compound & space group & case & method & electron affinity [eV] & measured \\
\hline
α-tin(II) oxide & P4/nmm, no. 129 & isolated sheet, 5 layers thick & PBE+D3(BJ) & 4.0 & SnO (P4/nmm): electron affinity = 3.8 eV (printed film about 4 nm thick, UPS) \\
K2HCl & R-3m & (11-20) surface, 4.3 Å film & PBE & 1.0 & - \\